Calculated properties

HISS gives the $\mathrm{Ge_{Si}}$–$\mathrm{Na_{i}}$ center in low quartz (silicon dioxide) (N↑ − N↓ equivalent to 1 μB at q = 0 and 0 μB at q = -1, higher-lying local minimum at q = -1) (remark: one charge is never the lowest (negative U)) a mass-weighted displacement ΔQ between the charge states (0/-1) of 3.29 amu^½ Å and a largest displacement of an atom between the charge states (0/-1) of 0.36 Å.
DFT (r2SCAN) gives Ge (Fd-3m) with Be on 0.781% of the Ge sites (3.4×10²⁰ cm⁻³) (periodic array of neutral dopants, at the undoped r2SCAN lattice, no spin-orbit coupling, conduction band edge taken at L) (remark: not checked against measurements) a band velocity relative to the undoped band's (corrected for the array's band folding, at the Fermi surface) of 0.99, a spectral weight kept by the unfolded band (at the Fermi surface) of 89 %, a share of the band on Be (at the Fermi surface) of 1.8 % and a share of the band on the replaced atom before doping (at the Fermi surface) of 0.8 %.
DFT (PBEsol) predicts that (Ga, P) co-doped rutile TiO$_{2}$ with 1 Ga and 1 P on Ti sites in 16 formula units (lowest in energy of the configurations sampled, zero-stress P1 structure, undistorted rutile axes a ≤ b, monodomain at 0 K with strain held fixed) (remark: the same calculation in r2SCAN+rVV10 missed its lab check; the rutile cell can't hold a distortion that may lower it; the cell is polar, so this may be a frozen ferroelectric's response; undoped rutile TiO2 comes out much too soft) has a mean static permittivity of 144, a static permittivity along a of 131, a static permittivity along b of 134 and a static permittivity along c of 167.
HSE06-D3(BJ)//r²SCAN+rVV10 gives the ligand transfer F* + Al(CH3)3 → CH3* + AlF(CH3)2, which hands CH3 to a top Al atom (originally bonded to 2 O and 2 F) on F-terminated α-Al$_{2}$O$_{3}$(0001) (10.2 F/nm²) (1.37 nm² surface cell) (remark: r2SCAN+rVV10 missed its lab check on barriers; a higher saddle may lie on the way; a more strongly bound state lies off this path; the saddle may be that of another motion; the starting site has a lower form) an overall barrier (largest rise from any state to a later one, desorption included) of 1.13 eV.